At the r2SCAN level, Sn₅Te (C2/m) shows a theoretical density of 7.230 g/cm³, an average nearest-neighbour interatomic distance of 3.248 Å, a cell length a of 11.83 Å, a b lattice parameter of 3.768 Å, a unit-cell edge length c of 7.839 Å and a conventional unit-cell parameter β of 108.6 degrees.